Computed values

Within an optimally tuned hybrid (PBE-based), TlSrI₃ in Pnma is found to have a tuned short-range exact-exchange mixing parameter of 43.8 % and a mean-square spread of the Wannier orbital chosen for optimal tuning of 3.35 Å².